Calculated properties

Q: What does r²SCAN give for Ti3CO (space group No. 15)?
A: The bulk modulus B_0 is 187 GPa.

Task: estimate the r²SCAN result for RbMnZnAs2 (space group No. 62).
Answer: bulk modulus B_0 46 GPa

Task: estimate the r2SCAN+rVV10 result for Cs5Ga2Al3Te10 (space group No. 140).
Answer: bulk modulus B_0 21 GPa

Q: What does r2SCAN+rVV10 give for LiAsN2 (space group No. 122)?
A: The bulk modulus B_0 is 116 GPa.

Task: estimate the r²SCAN result for NiAs-type TiAs (space group P63/mmc).
Answer: bulk modulus B_0 125 GPa

Q: What does r²SCAN give for Li2RuAl (space group No. 216)?
A: The bulk modulus B_0 is 89 GPa.

Q: What does r²SCAN give for Na2ZnNiO4 (space group No. 10)?
A: The bulk modulus B_0 is 128 GPa.

Task: estimate the r²SCAN result for Nb5WBi2 (space group No. 99).
Answer: bulk modulus B_0 66 GPa

Task: estimate the r²SCAN result for Pt14CuGe (space group No. 2).
Answer: bulk modulus B_0 255 GPa

Q: What does r2SCAN+rVV10 give for Sc4Hf9S24 (space group No. 12)?
A: The bulk modulus B_0 is 42 GPa.

Q: What does r2SCAN+rVV10 give for HoErOs2B4 (space group No. 11)?
A: The bulk modulus B_0 is 228 GPa.

Task: estimate the r²SCAN result for Ba4Bi2RhIrO10 (space group C2).
Answer: bulk modulus B_0 83 GPa

Q: What does r2SCAN+U+rVV10 give for LiCuO2 (space group No. 115)?
A: The bulk modulus B_0 is 82 GPa.

Task: estimate the r²SCAN result for Ti4C3Cl (space group No. 194).
Answer: bulk modulus B_0 166 GPa

Task: estimate the r²SCAN result for PbSn2O4 (space group No. 135).
Answer: bulk modulus B_0 52 GPa

Task: estimate the r²SCAN result for Mg3Be4Te7 (space group No. 4).
Answer: bulk modulus B_0 48 GPa

Task: estimate the r2SCAN+D4 result for Y5Cu2O4(OH)2Se2S2 (space group No. 166).
Answer: bulk modulus B_0 78 GPa

Task: estimate the r²SCAN result for Hf2C (space group R-3m).
Answer: bulk modulus B_0 141 GPa

Q: What does r²SCAN give for Sm6Ni16Si7 (space group Fm-3m)?
A: The bulk modulus B_0 is 142 GPa.

Task: estimate the r²SCAN result for Pb3In2Te3I2 (space group No. 63).
Answer: bulk modulus B_0 16 GPa

Q: What does r²SCAN give for Co4Pt4Cu (space group No. 12)?
A: The bulk modulus B_0 is 215 GPa.

Task: estimate the r²SCAN result for NbFeGe2 (space group Pbam).
Answer: bulk modulus B_0 159 GPa

Task: estimate the r²SCAN result for Si7C (space group No. 215).
Answer: bulk modulus B_0 113 GPa

Q: What does r²SCAN give for LuAlO3 (space group Ia-3)?
A: The bulk modulus B_0 is 179 GPa.